DFT results

We ran r2SCAN+U+rVV10 on NiPdI4 (C2/m) and found that its hole density-of-states effective mass is 2.9 m_e, its effective DOS Nv (T = 300 K) is 1.3e+20 cm^-3 and its energy separation to the next valence band of the same spin is 0.02 eV.

When PaOBr (P2/m) is calculated with r2SCAN+rVV10, the hole density-of-states effective mass is 13 m_e, the effective DOS Nv (T = 300 K) is 1.1e+21 cm^-3 and the energy separation to the next valence band of the same spin is 0.00 eV.

When IrMoSe4 (P1) is calculated with r2SCAN+rVV10, the hole density-of-states effective mass is 2.7 m_e, the effective DOS Nv (T = 300 K) is 1.1e+20 cm^-3 and the energy spacing of the two uppermost valence bands is 0.17 eV.